| Crystal | Space group | Case | Theory | Remark | Isotropic ³³S hyperfine coupling a [MHz] | Axial ³³S hyperfine coupling b (A∥ = a + 2b) [MHz] |
|---|---|---|---|---|---|---|
| diamond cubic Si | Fd-3m | S(Si)–Cl(i) complex, charge 0, spin 1/2, about Cs symmetry, nucleus: S with 2 Si at 2.18 Å, part of the defect, 3.28 Å from the atom with the most spin | HSE | the isotropic part lacks core polarization | 21.5 | 0.95 |